{"formula": "SbP2", "sg": "C2/m, #12", "xc": "r²SCAN+rVV10", "interband ε2 (0.5 eV)": 31, "interband ε2 (0.75 eV)": 36, "interband ε2 (1 eV)": 17, "interband ε2 (1.25 eV)": 14, "interband ε2 (1.5 eV)": 12, "interband ε2 (2 eV)": 12}
{"formula": "Ca2MgGa6", "sg": "P-3m1, #164", "xc": "r2SCAN", "interband ε2 (3 eV)": 16, "interband ε2 (5 eV)": 4.4}
{"formula": "Ba2AgAu2", "sg": "Immm, #71", "xc": "r2SCAN", "interband ε2 (0.5 eV)": 31, "interband ε2 (0.75 eV)": 24, "interband ε2 (1 eV)": 22, "interband ε2 (1.25 eV)": 19, "interband ε2 (1.5 eV)": 20, "interband ε2 (2 eV)": 11}
{"formula": "Zr3Cu2Ga4", "sg": "C2/m", "xc": "r2SCAN", "interband ε2 (3 eV)": 13, "interband ε2 (5 eV)": 13}
{"formula": "CuAl2 (copper dialuminide)", "sg": "I4_1/amd, #141", "xc": "r2SCAN", "interband ε2 (3 eV)": 13, "interband ε2 (5 eV)": 4.9}
{"formula": "U5Re3C8", "sg": "P4/mbm, #127", "xc": "r2SCAN", "interband ε2 (3 eV)": 16, "interband ε2 (5 eV)": 10}
{"formula": "LiCaGe", "sg": "Pnma, #62", "xc": "r2SCAN", "interband ε2 (3 eV)": 9.5, "interband ε2 (5 eV)": 6.5}
{"formula": "La2Pt3Cu", "sg": "Fmmm, #69", "xc": "r2SCAN", "interband ε2 (0.5 eV)": 46, "interband ε2 (0.75 eV)": 29, "interband ε2 (1 eV)": 17, "interband ε2 (1.25 eV)": 9.7, "interband ε2 (1.5 eV)": 11, "interband ε2 (2 eV)": 20}
{"formula": "Ti2ReB2", "sg": "P4/mbm, #127", "xc": "r2SCAN", "interband ε2 (0.5 eV)": 41, "interband ε2 (0.75 eV)": 29, "interband ε2 (1 eV)": 24, "interband ε2 (1.25 eV)": 28, "interband ε2 (1.5 eV)": 25, "interband ε2 (2 eV)": 20}
{"formula": "R-phase nitinol", "sg": "P-3, #147", "xc": "r2SCAN", "interband ε2 (0.5 eV)": 106, "interband ε2 (0.75 eV)": 71, "interband ε2 (1 eV)": 46, "interband ε2 (1.25 eV)": 30, "interband ε2 (1.5 eV)": 19, "interband ε2 (2 eV)": 15}
{"formula": "Sc6Co2Si", "sg": "Immm, #71", "xc": "r2SCAN", "interband ε2 (0.5 eV)": 51, "interband ε2 (0.75 eV)": 49, "interband ε2 (1 eV)": 37, "interband ε2 (1.25 eV)": 30, "interband ε2 (1.5 eV)": 27, "interband ε2 (2 eV)": 22}
{"formula": "La2AgGa7", "sg": "P4mm, #99", "xc": "r2SCAN", "interband ε2 (0.5 eV)": 74, "interband ε2 (0.75 eV)": 60, "interband ε2 (1 eV)": 54, "interband ε2 (1.25 eV)": 38, "interband ε2 (1.5 eV)": 33, "interband ε2 (2 eV)": 26}
{"formula": "AlSnS2", "sg": "R-3m, #166", "xc": "r2SCAN", "interband ε2 (3 eV)": 4.5, "interband ε2 (5 eV)": 8.9}
{"formula": "Ni2AgIn2", "sg": "P4/mbm", "xc": "r2SCAN", "interband ε2 (3 eV)": 14, "interband ε2 (5 eV)": 8.0}
{"formula": "Mg5Au4Al", "sg": "P4/mmm", "xc": "r2SCAN", "interband ε2 (3 eV)": 3.5, "interband ε2 (5 eV)": 2.4}
{"formula": "NbRuPd2", "sg": "P4/mmm, #123", "xc": "r2SCAN", "interband ε2 (0.5 eV)": 33, "interband ε2 (0.75 eV)": 42, "interband ε2 (1 eV)": 42, "interband ε2 (1.25 eV)": 51, "interband ε2 (1.5 eV)": 65, "interband ε2 (2 eV)": 44}
{"formula": "BaNi2P2", "sg": "I4/mmm, #139", "xc": "r2SCAN", "interband ε2 (3 eV)": 5.4, "interband ε2 (5 eV)": 7.5}
{"formula": "Sc3SbPO", "sg": "P2_1/m, #11", "xc": "r2SCAN", "interband ε2 (3 eV)": 11, "interband ε2 (5 eV)": 7.2}
{"formula": "Y2ZrCu4Si4", "sg": "Immm, #71", "xc": "r2SCAN", "interband ε2 (0.5 eV)": 29, "interband ε2 (0.75 eV)": 24, "interband ε2 (1 eV)": 26, "interband ε2 (1.25 eV)": 26, "interband ε2 (1.5 eV)": 18, "interband ε2 (2 eV)": 18}
{"formula": "NbV2W", "sg": "P4/mmm, #123", "xc": "r2SCAN", "interband ε2 (0.5 eV)": 131, "interband ε2 (0.75 eV)": 50, "interband ε2 (1 eV)": 25, "interband ε2 (1.25 eV)": 23, "interband ε2 (1.5 eV)": 23, "interband ε2 (2 eV)": 25}
{"formula": "Cu7Au3Ga4", "sg": "C2/m", "xc": "r2SCAN", "interband ε2 (0.5 eV)": 93, "interband ε2 (0.75 eV)": 41, "interband ε2 (1 eV)": 22, "interband ε2 (1.25 eV)": 16, "interband ε2 (1.5 eV)": 14, "interband ε2 (2 eV)": 14}
{"formula": "Rh4B3", "sg": "R-3m, #166", "xc": "r2SCAN", "interband ε2 (3 eV)": 14, "interband ε2 (5 eV)": 9.8}
{"formula": "La2Ir5Ga4", "sg": "Fmmm, #69", "xc": "r2SCAN", "interband ε2 (0.5 eV)": 87, "interband ε2 (0.75 eV)": 69, "interband ε2 (1 eV)": 39, "interband ε2 (1.25 eV)": 28, "interband ε2 (1.5 eV)": 19, "interband ε2 (2 eV)": 13}
{"formula": "YMg2Al5", "sg": "I4/mmm, #139", "xc": "r2SCAN", "interband ε2 (3 eV)": 18, "interband ε2 (5 eV)": 3.6}
{"formula": "LaNi2Sn", "sg": "Pnma, #62", "xc": "r2SCAN", "interband ε2 (3 eV)": 13, "interband ε2 (5 eV)": 8.7}
{"formula": "Ba2MgZn5", "sg": "P1, #1", "xc": "r2SCAN", "interband ε2 (0.5 eV)": 72, "interband ε2 (0.75 eV)": 53, "interband ε2 (1 eV)": 41, "interband ε2 (1.25 eV)": 31, "interband ε2 (1.5 eV)": 24, "interband ε2 (2 eV)": 17}
{"formula": "La2TlGe2", "sg": "P4/mbm, #127", "xc": "r2SCAN", "interband ε2 (3 eV)": 14, "interband ε2 (5 eV)": 8.2}
{"formula": "V3Mo2B6", "sg": "Cmmm, #65", "xc": "r2SCAN", "interband ε2 (3 eV)": 15, "interband ε2 (5 eV)": 13}
{"formula": "MgFeRh4Al2", "sg": "P4/mmm, #123", "xc": "r2SCAN", "interband ε2 (3 eV)": 17, "interband ε2 (5 eV)": 5.1}
{"formula": "Sc6Te3Se2S", "sg": "C2/m, #12", "xc": "r2SCAN", "interband ε2 (0.5 eV)": 41, "interband ε2 (0.75 eV)": 34, "interband ε2 (1 eV)": 23, "interband ε2 (1.25 eV)": 22, "interband ε2 (1.5 eV)": 19, "interband ε2 (2 eV)": 8.1}
{"formula": "RhCu6Zn", "sg": "P-6m2, #187", "xc": "r2SCAN", "interband ε2 (3 eV)": 9.8, "interband ε2 (5 eV)": 6.3}
{"formula": "CaIrGa4", "sg": "Cmcm, #63", "xc": "r2SCAN", "interband ε2 (0.5 eV)": 95, "interband ε2 (0.75 eV)": 65, "interband ε2 (1 eV)": 47, "interband ε2 (1.25 eV)": 33, "interband ε2 (1.5 eV)": 27, "interband ε2 (2 eV)": 19}